First-principles data

## MgZnSSe (#156), (11-20) facet, t_film = 8.1 Å
r2SCAN meta-GGA results
theoretical smallest direct gap: 3.126 eV

## PtPdSi2 (#26)
DFT (PBE) results
lattice parameter along the a axis: 3.553 Å
b-axis lattice constant: 6.093 Å
c-axis lattice parameter: 5.642 Å
volumetric mass density: 9.725 g/cm³
mean NN distance: 2.451 Å
min. internuclear distance: 2.434 Å

## NbMo2 (#164), (10-10) facet, t_film = 5.3 Å
WC results
remark: doubtful: the cells may differ in a second way, such as a distortion that only some of them made, so their differences needn't come from the stated change
N(E) within ~0.2 eV of E_F: 1.129 states/eV per atom

## RbCu4S3 (P4/mmm), neutral Cu interstitial, 32-atom cell, from the pure elements
DFT (PBE) results
energy of formation: 0.71 eV

## TiTaAl6 (Cmmm), Sn substituting for Al (site 3 of 3), 1 in 24
DFT (PBEsol) results
N(E) within ~0.4 eV of E_F: 0.294 states/eV per atom

## BP (P63/mmc), sheet, 1 layer
HSE06 hybrid DFT results
electron affinity χ: 4.05 eV

## GaHg (#198), (001) facet, t_film = 5.7 Å
DFT (PBE) results
mean NN distance: 2.830 Å
separation of the film's two opposite outermost atomic planes: 3.197 Å
min. internuclear distance: 2.814 Å

## IrPtGe2 (#31)
DFT-LDA results
ΔH_f: -0.47 eV per atom

## SnBiSbTe4, two-dimensional structure
SCAN results
remark: doubtful: it includes the strain energy of another functional's geometry
ΔH_f: -0.13 eV per atom

## Mg4ZnS5 (#12), point defect V_S[0] (next to 5 Mg and 1 Zn), 30 atoms per supercell
HSE06@PBE results
theoretical maximum gap around the Fermi energy: 2.542 eV
theoretical highest occupied to lowest unoccupied eigenvalue gap: 2.542 eV

## wurtzite AlN (#186)
DFT (PBE) results
ΔH_f: -1.41 eV per atom
measured: formation enthalpy = -318 kJ/mol (hexagonal, 298.15 K)

## Mg2ZnCl6, point defect S_Cl (next to 1 Mg and 2 Zn) in a sheet, 1 of 18 replaced
DFT-LDA results
remark: doubtful: it includes the strain energy of another functional's geometry
substitution energy E_sub: 2.99 eV

## Y2In2AlN5 (#44)
SevenNet-l3i5 (machine-learned potential) results
ΔH_f: -0.71 eV per atom

## AuCu2Sn3 (C2/m), (110) surface, 12.4 Å film
DFT (PBEsol) results
surface energy per unit area: 0.92 J m-2

## NiClI (#160), two-dimensional structure, number of layers: 2
PBE+D3(BJ) results
remark: doubtful
work function Φ: 4.66 eV

## Li2SiGeO5 (#9)
SevenNet-0+D3(BJ) (machine-learned potential) results
mean atomic volume: 12.0 Å3/atom

## alpha-MgH2 (#136)
DFT (PBE) results
lattice parameter along the a axis: 4.508 Å
c-axis lattice parameter: 3.008 Å
volumetric mass density: 1.430 g/cm³
mean NN distance: 1.940 Å
min. internuclear distance: 1.940 Å
measured: a = 4.517, c = 3.021 Å (rutile, 298 K), density = 1.45 g/cm³ (tetragonal, 298 K)

## InGaAs2 (P3m1), (11-20) surface, 8.4 Å film
DFT-LDA results
ionization potential (IP): 5.21 eV

## MgZn3Te4 (#215), point defect V_Mg[0], 32 atoms per supercell
DFT (PBE) results
remark: doubtful
total magnetization of the cell: 0.194 μ_B
largest local spin magnetic moment μ_spin: 0.017 μ_B

## Ba2SnO4, film, in (001) orientation,, thickness ≈ 13 Å, Pb substituted for the outermost Ba
DFT (PBEsol) results
mean NN distance: 2.231 Å
thickness between the outermost atoms: 10.66 Å
d_NN between a substituted site and the rest of the film: 2.751 Å

## Ge4Se3Te (#36)
rev-vdW-DF2 results
ΔH_f: -0.19 eV per atom

## PbS2 (#140), (100) facet, t_film = 9.1 Å
DFT (PBEsol) results
electron affinity χ: 4.44 eV

## Mg2SiO4 (#164)
r2SCAN meta-GGA results
lattice parameter along the a axis: 5.939 Å
c-axis lattice parameter: 4.777 Å

## ZB GaAs, (110) facet, t_film = 4.1 Å
optB88-vdW results
theoretical smallest direct gap: 1.711 eV
measured: bulk GaAs (ZnS type, F-43m): band gap = 1.35 eV (298 K)